Calculated properties

We ran r2SCAN on the (100) facet of yttrium orthoaluminate perovskite and found that its surface energy is 1.68 J/m².
We ran r2SCAN on O5Ru2Zn in Imm2, #44 and found that its calculated band gap is 0.00 eV.
When PdPt9 in P-6m2, #187 is calculated with r2SCAN, the calculated band gap is 0.00 eV.
We ran r²SCAN+rVV10 on HfO(CO3) in P-62m and found that its net moment is 0.00 μB per atom.